{"compound": "amorphous-phase Ga2O3", "system": "Ga atom (bonded to 4 O; 3.55 Å from the defect) at an O vacancy holding two H (charge +2; as one H on metal and a hydroxyl; the missing O was bonded to 3 Ga; nearest metals Ga at 1.7 Å, Ga at 2.1 Å, Ga at 2.9 Å, Ga at 3.3 Å and Ga at 3.4 Å)", "method": "HSE06 on r²SCAN geometries", "remark": "such values missed their lab check; a learned potential made the glass", "quadrupole coupling C_Q of ⁷¹Ga [MHz]": -14.8}
{"compound": "amorphous In-Ga-Zn-O (In:Ga:Zn = 1:4:1)", "system": "Ga atom (bonded to 5 O at 1.91 to 2.02 Å), quenched structure 5, no defects", "method": "HSE06 on r²SCAN geometries", "remark": "such values missed their lab check; a learned potential made the glass", "quadrupole coupling C_Q of ⁷¹Ga [MHz]": 16.3}
{"compound": "amorphous In-Ga-Zn-O (In:Ga:Zn = 2:3:1)", "system": "Ga atom (bonded to 4 O; 2.29 Å from the defect) at interstitial H (charge -1; as a hydroxyl; nearest metals Ga at 2.3 Å, Ga at 2.3 Å, Ga at 2.7 Å, In at 2.8 Å and In at 2.9 Å)", "method": "r²SCAN", "remark": "such values missed their lab check; a learned potential made the glass; metals trap two of the electrons, and in HSE06 such forms are almost never as stable as charge +1", "quadrupole coupling C_Q of ⁷¹Ga [MHz]": 18.0, "field-gradient asymmetry η": 0.11}
{"compound": "a-InGaO (In:Ga = 1:5)", "system": "Ga atom (with a share of the trapped electrons; neighbours O at 1.82, 1.86 and 1.91 Å; nearest metal Ga at 2.43 Å; 1.27 Å from the defect) at an O vacancy (charge 0; the missing O was bonded to 1 In and 2 Ga; nearest metals Ga at 1.3 Å, Ga at 1.8 Å, In at 2.4 Å, Ga at 3.3 Å and Ga at 3.6 Å)", "method": "HSE06 on r²SCAN geometries", "remark": "such values missed their lab check; a learned potential made the glass", "quadrupole coupling C_Q of ⁷¹Ga [MHz]": -23.7, "field-gradient asymmetry η": 0.24}